formula	symmetry	theory	remark	formation energy [eV per atom]
TaV2Ru	F-43m	hybrid DFT (HSE06)	doubtful: it includes the strain energy of another functional's geometry	-0.34